Simulation summary

| Crystal | Space group | Case | Functional | Remark | Result |
|---|---|---|---|---|---|
| W(110) (clean surface) | - | reaction Mo(NtBu)2(NMe2)2 → Mo(NtBu)(NMe2)2* + NtBu* (Mo(NtBu)2(NMe2)2 = bis(tert-butylimido)bis(dimethylamido)molybdenum) at a full inhibitor layer of butanethiol (bound by BuSH → C4H9* + S* + ½ H2; 2.7 per nm²), 1.48 nm² surface unit cell, gas-phase pressure of 10 Pa | transition-state theory on r2SCAN+rVV10 | not checked against measurements; from a constrained structure, not a true saddle; the inhibitors move aside, over an unknown barrier; with estimated vibrations | log10(A / s⁻¹) for the reaction from the adsorbed state at 250 °C 9.2; log10 of the first-order rate constant for reaction of the adsorbed species, in s⁻¹, at 250 °C -12.3 |
| amorphous indium-gallium oxide (3:1 In:Ga) | - | O atom (neighbours Ga at 1.88 Å (which has 5 O), In at 2.13 Å (4 O), In at 2.15 Å (7 O); 3.18 Å from the defect) at interstitial H (charge -1; as H on metal; nearest metals In at 1.8 Å, In at 2.0 Å, Ga at 3.3 Å, Ga at 3.4 Å and Ga at 3.5 Å) | r2SCAN | not checked against measurements; a learned potential made the glass; usually not the lowest form at this charge; includes a lasting rearrangement of the glass; without the cell's charged background, about 0.2 eV higher per unit of positive charge; with the core hole its sign may differ | O 1s binding energy shift without final-state effects, relative to the O average in the defect-free film -0.53 eV; initial-state O 1s core-level shift (CLS) from the same atom's binding energy in the pristine structure -0.49 eV |
| the gas-phase reaction Be(OEt)2 → BeH(OEt) + MeCHO | - | - | transition-state theory on PBE0-D3(BJ) | not checked against measurements; the saddle lies below the separated products | base-10 logarithm of the high-pressure limiting rate constant (in s⁻¹) at 200 °C -7.5; base-10 logarithm of the high-pressure limiting rate constant (in s⁻¹) at 300 °C -3.8; base-10 logarithm of the high-pressure limiting rate constant (in s⁻¹) at 400 °C -1.2 |
| amorphous Al2O3 between Mo(110) electrodes | - | Mo atom (bonded to 10 Mo at 2.56 to 3.20 Å and 1 Al at 2.57 Å; in the electrode's outer plane) in a stack | PBEsol ΔSCF on r2SCAN geometries | atoms' shifts narrowly missed their lab check; one small model of the interface; the stack has a lower, rebuilt form | Mo 3d5/2 CEBE (zero at E_F, scale calibrated to one measured line) 227.63 eV; shift in Mo 3d binding energy from its average over the electrode's interior molybdenum atoms -0.51 eV; initial-state Mo 3d binding-energy shift with respect to the average line position in the electrode interior -0.51 eV; final-state (screening) contribution to the Mo 3d binding-energy shift, referenced to the electrode-interior average 0.00 eV |
| ionizing electron–RhBr(CO)2 collision in the gas phase that yields the RhBr(CO) cation, a neutral CO fragment and 2 free electrons | - | - | PBE0-D3(BJ)//ωB97X-D3(BJ) | not checked against measurements | E_th (thermochemical, 0 K) 10.94 eV |
| gaseous FeCp(OH) | - | name: (cyclopentadienyl)(hydroxo)iron | ωB97M-V//ωB97X-D3(BJ) | - | Fe 3d contribution to the orbital occupied by the extra electron at the optimized anion geometry 57 %; Fe 4s contribution to the orbital occupied by the extra electron at the optimized anion geometry 36 %; added-electron orbital character not attributable to occupied free-atom shells (geometry-optimized anion) 5 %; excess-electron orbital RMS radius (optimised anion) 1.6 Å |
| reconstructed, initially bare β-Ga2O3(010) surface with 10.2 HCl/nm² adsorbed | - | reaction HCl(g) → HCl(surface, split or whole), 1.37 nm^2 surface supercell | RPBE//r2SCAN+rVV10 | not checked against measurements; a rebuilt layer, which a real surface needn't reach | average ΔE of reaction over the coverage range from zero to the present coverage -0.78 eV; coverage-averaged reaction energy, 7.3 nm⁻² → this coverage 0.09 eV |
| gas-phase oxidative addition IrCp(CO) + SiH2Cl2 → IrH(SiHCl2)Cp(CO) | - | - | PBE0-D3(BJ)//ωB97X-D3(BJ) | the same calculation in ωB97M-V missed its lab check on activation energies; strong spin-orbit coupling is left out | activation enthalpy at 298 K relative to the separated reactants on the triplet surface -13.1 kJ/mol |
| PtSbS | P213 | crystal structure from r2SCAN | LAK + Boltzmann transport with a constant relaxation time | the same calculation in r2SCAN missed its lab check on Hall coefficients for a constant mean free path; the mean Hall coefficient's sign depends on the scattering that is assumed | weak-field ordinary Hall coefficient at 295 K -11.3 ×10⁻¹⁰ m³/C |
| sinoite (Si2N2O) | - | Sn replacing Si, M_tot = 0 μ_B at q = 0, M_tot = 1 μ_B at q = -1 | HSE06 + one-dimensional multiphonon theory | one charge is never the lowest (negative U); near or past the s-wave limit, so it only shows fast capture; such values missed their lab check badly, and real capture can be far faster | direct nonradiative multiphonon electron capture cross section at T = 300 K, initial charge state 0 2.1e-13 cm²; direct nonradiative multiphonon electron capture cross section at T = 150 K, initial charge state 0 3.2e-13 cm²; direct nonradiative multiphonon electron capture cross section at T = 450 K, initial charge state 0 1.6e-13 cm²; electron capture coefficient C_n at 300 K by direct multiphonon capture, initial charge state 0 3.6e-06 cm³/s; E_a of the electron capture cross section around 300 K, defect initially in charge state 0 -0.02 eV |
| gas-phase reaction Si(OtBu)4 + HF → SiF(OtBu)3 + tBuOH | - | - | ωB97M-V//PBE0-D3(BJ) | not checked against measurements | reaction enthalpy change, ΔH_rxn (298 K) -30.1 kJ/mol; Gibbs energy change on reaction at 298 K and 1 bar -49 kJ/mol; Gibbs energy change on reaction at 500 K and 1 bar -64 kJ/mol; Gibbs energy change on reaction at 700 K and 1 bar -79 kJ/mol |
| bare Si(001)-2×1 in a supercell containing four dimers | - | reaction GeH4(g) → GeH3* + H* (dissociative adsorption) at the two atoms of one dimer (bare Si and bare Si), periodic surface cell, 1.18 nm² | rev-vdW-DF2//r2SCAN+rVV10 | not checked against measurements | adsorption energy prior to reaction, negative for binding -0.43 eV; E_rxn (product vs. separated reactants) -2.14 eV |
| a free-standing (001) film of 6 cation layers cut from polar orthorhombic (Pca21) ZrO2 | - | polar axis c, bare, faces named by its polarization as cut | HSE06 on r2SCAN+rVV10 geometries | not checked against measurements | ΔE_bulk of the parent phase relative to the m-phase (P21/c) 62.7 meV per cation |
| Mo(110) (clean surface) | - | bis(ethylcyclopentadienyl)ruthenium adsorbed on a full inhibitor layer of acetic acid (bound by AcOH → C2H3O* + O* + ½ H2; 3.9 per nm²), less one molecule per cell,, 1.54 nm² surface unit cell, gas-phase pressure of 10 Pa | transition-state theory on optB88-vdW//r2SCAN+rVV10 | not checked against measurements; with estimated vibrations | lg θ_eq for molecular adsorption at 250 °C, with no reactions considered -2.0 |
| the reaction CH3CHCH2* → CH3CHCH* + H* on Si-terminated CoSi2(111) | - | - | RPBE//rev-vdW-DF2 | the saddle has no imaginary mode on a rigid slab; the reactant is unbound in this method, so this means little | intrinsic activation energy of the surface step, from the adsorbed reactant 0.71 eV |
| amorphous gallium-zinc oxide (1:5 Ga:Zn) | - | O atom (bonded to 1 Ga and 2 Zn; 3.53 Å from the defect) at an O vacancy (charge +2; the missing O was bonded to 1 Ga and 3 Zn; nearest metals Zn at 2.1 Å, Zn at 2.2 Å, Zn at 2.3 Å, Ga at 2.4 Å and Zn at 3.5 Å) | r2SCAN | not checked against measurements; a learned potential made the glass; includes a lasting rearrangement of the glass; without the cell's charged background, about 0.2 eV higher per unit of positive charge; with the core hole its sign may differ | O 1s binding energy shift without final-state effects, relative to the O average in the defect-free film -0.39 eV; initial-state O 1s core-level shift (CLS) from the same atom's binding energy in the pristine structure 0.10 eV |